Y6Ni20P13 (space group P-6) by r2SCAN -> Y 4d PDOS per atom integrated over occupied states 2.4, centre of gravity of the occupied Y 4d states with respect to the Fermi energy -3.28 eV, Ni 3d PDOS per atom integrated over occupied states 8.9, centre of gravity of the occupied Ni 3d states with respect to the Fermi energy -2.37 eV, P 3p PDOS per atom integrated over occupied states 3.9, centre of gravity of the occupied P 3p states with respect to the Fermi energy -4.99 eV
orthorhombic La₂ZnScS₅ (space group Cmc2₁) by r2SCAN -> average volume per atom 22 Å3/atom
triclinic C₈H₁₄O₄ (space group P1) by HSE06 -> calculated minimum direct band gap 6.98 eV, calculated band-gap energy (incl. SOC) 6.88 eV
monoclinic Ag₂HgSnTe₂S₂ (space group C2), Mössbauer hyperfine parameters of 119Sn by r2SCAN+rVV10 -> isomer shift at Sn nuclei (CaSnO₃ or SnO₂ standard) 1.73 mm/s, QS(Sn) 0.10 mm/s, electric field gradient V_zz at Sn -1.04 ×10²¹ V/m², EFG asymmetry parameter η at the Sn site 0.79